Simulation summary

4H-SiC [P63mc], As on Si's site next to vanadium (V, which isn't a vacancy) on Si's site, 4H polytype, charge 0, spin 1, on the hexagonal site of Si and the quasi-cubic site of Si, about Cs symmetry, nucleus: Si with 4 C at 1.84 to 1.90 Å, 3.1 Å from the atom with the most spin, mean of 2 alike
functional: hybrid DFT (HSE06)
remark: the isotropic part lacks core polarization
isotropic ²⁹Si hyperfine coupling a: -13.5 MHz
axial ²⁹Si hyperfine coupling b (A∥ = a + 2b): -0.94 MHz